Computed values

chalcopyrite copper gallium telluride, H in an interstitial position, at the allowed chemical potentials that minimize its formation energy / r²SCAN+rVV10 with HSE06 band edges / defect formation energy E^f for a mid-gap Fermi level 1.93 eV
Cd2P6O17 (space group P21/c), Cl on O's site, site 4e at 0.45 0.64 0.58, in the growth that favours it most / r²SCAN with HSE06 band edges (remark: By its imaginary polar vibration the perfect crystal would distort at 0 K, and these numbers are for the undistorted form) / defect formation energy E^f for a mid-gap Fermi level 1.02 eV